crystal, space group, case, theory, result, experimental value
triclinic LiMoO₂(PO₄), #1, -, r2SCAN, density 3.83 g/cm³; cohesive energy 5.27 eV/atom, -
rhombohedral KTaTe₂, #160, -, r2SCAN+rVV10, density 7.15 g/cm³; energy above competing phases 97 meV/atom; cohesive energy 4.22 eV/atom, -
TlAgSe, Cmce, -, r2SCAN+rVV10, density 8.67 g/cm³; energy above competing phases 5 meV/atom; cohesive energy 3.04 eV/atom, "TlAgSe (TiNiSi type, Pnma): density = 8.93 g/cm³ (X-ray diffraction)"
monoclinic TaOI₂, #12, -, r2SCAN+rVV10, density 6.97 g/cm³; energy above competing phases -15 meV/atom; cohesive energy 5.00 eV/atom, -
hexagonal Zr₅Sn₃S, #193, -, r2SCAN, density 7.38 g/cm³; energy above competing phases -69 meV/atom; cohesive energy 5.56 eV/atom; states at Fermi level 0.40 per eV per atom, -
tetragonal Na₂LiGa₃Te₆, #140, -, r2SCAN+rVV10, density 5.13 g/cm³; energy above competing phases 41 meV/atom; cohesive energy 3.01 eV/atom, -
tetragonal CaIn₂Sn, #123, -, PBEsol, density 6.39 g/cm³; states at Fermi level 0.45 per eV per atom, -
hexagonal La₂CuSi₃, #187, -, r2SCAN, density 5.49 g/cm³; energy above competing phases 97 meV/atom; cohesive energy 5.01 eV/atom; states at Fermi level 0.47 per eV per atom, -
tetragonal PtTiO₄, #109, -, PBEsol, density 8.00 g/cm³, -
monoclinic Ca(OH)₂, #14, -, r2SCAN+rVV10, density 2.65 g/cm³; energy above competing phases 12 meV/atom; cohesive energy 4.56 eV/atom, "Ca(OH)2 (P-3m1): cohesive energy = 2097.9 kJ/mol (298.15 K, enthalpy of atomisation at 298 K); Ca(OH)2 (portlandite, P-3m1): density = 2.24 g/cm³"
orthorhombic Ga₂SnAs₂, #44, -, r2SCAN, density 5.40 g/cm³; energy above competing phases 81 meV/atom; cohesive energy 3.22 eV/atom; states at Fermi level 0.01 per eV per atom, -
α-V₂O₅, #59, -, r2SCAN, density 3.39 g/cm³; cohesive energy 5.83 eV/atom, "density = 3.357 g/cm³, cohesive energy = 5.6292 eV per atom (0 K)"
orthorhombic Sm₃SbO₇, #38, -, r2SCANh, density 7.48 g/cm³, -
rhombohedral GaBiPo, #166, -, r2SCAN+rVV10, density 7.97 g/cm³; energy above competing phases 30 meV/atom; cohesive energy 2.81 eV/atom; states at Fermi level 0.06 per eV per atom, -
tetragonal CaCl₂, #129, nonmagnetic calculation, r2SCAN+rVV10, density 2.59 g/cm³; cohesive energy 4.32 eV/atom, "CaCl2 (C35, Pnnm): density = 2.152 g/cm³; CaCl2 (Pnnm): cohesive energy = 4.23 eV per atom"
hexagonal CsScO₂, #194, -, r2SCAN+rVV10, density 5.47 g/cm³; energy above competing phases 77 meV/atom; cohesive energy 5.56 eV/atom, -
orthorhombic Sc₃Ni₂As₃, #44, -, r2SCAN+rVV10, density 5.72 g/cm³; energy above competing phases 25 meV/atom; cohesive energy 5.17 eV/atom; states at Fermi level 0.11 per eV per atom, -
tetragonal Li₂BaGeSe₄, #121, -, r2SCAN+rVV10, density 4.41 g/cm³; energy above competing phases -27 meV/atom; cohesive energy 3.88 eV/atom, "density = 4.431 g/cm³ (tetragonal, calculated from X-ray cell)"
rhombohedral Ca₂HgN, #166, -, r2SCAN+rVV10, density 5.63 g/cm³; energy above competing phases 27 meV/atom; cohesive energy 3.32 eV/atom; states at Fermi level 0.39 per eV per atom, -
monoclinic Na₃Li₅Si₂O₈, #15, -, r2SCAN, density 2.50 g/cm³; energy above competing phases 18 meV/atom; cohesive energy 4.85 eV/atom, -
tetragonal SnSe₂, #122, -, r2SCAN+rVV10, density 5.03 g/cm³; cohesive energy 3.33 eV/atom, "SnSe2 (P-3m1): cohesive energy = 3.03 eV per atom (heats of formation); SnSe2 (trigonal, P-3m1): density = 6.01 g/cm³"
CaGe2, I41/amd, -, r2SCAN, density 4.48 g/cm³; cohesive energy 3.71 eV/atom; states at Fermi level 0.349 per eV per atom, -
tetragonal Pd₂SCl₂, #141, -, r2SCAN+rVV10, density 3.71 g/cm³; energy above competing phases 94 meV/atom; cohesive energy 3.44 eV/atom, -
tetragonal VIrSn₄, #140, -, PBEsol, density 9.71 g/cm³; states at Fermi level 0.59 per eV per atom, -
monoclinic TiNbSbO₆, #14, -, r2SCAN, density 5.12 g/cm³; energy above competing phases 58 meV/atom; cohesive energy 6.00 eV/atom, -
cubic NaPdCd₂, #225, -, r2SCAN, density 7.78 g/cm³; energy above competing phases 56 meV/atom; cohesive energy 2.07 eV/atom; states at Fermi level 0.35 per eV per atom, -
NaAg2SbCl6, R-3, -, r2SCAN+rVV10, density 3.79 g/cm³; energy above competing phases 43 meV/atom; cohesive energy 2.89 eV/atom, -
Ag3SbSe3, R3c, -, r2SCAN+rVV10, density 6.73 g/cm³; energy above competing phases 23 meV/atom; cohesive energy 3.08 eV/atom, -
orthorhombic AcHO, #62, -, r2SCAN, density 7.73 g/cm³; energy above competing phases -61 meV/atom; cohesive energy 5.26 eV/atom, -
NaYS4, P4/nbm, -, r2SCAN, density 3.20 g/cm³; cohesive energy 4.21 eV/atom, -
rhombohedral BiScO₃, #161, -, r2SCAN, density 7.27 g/cm³; cohesive energy 5.51 eV/atom, -
tetragonal CaLaMg₂, #123, -, r2SCAN, density 2.98 g/cm³; energy above competing phases 28 meV/atom; cohesive energy 2.45 eV/atom; states at Fermi level 0.92 per eV per atom, -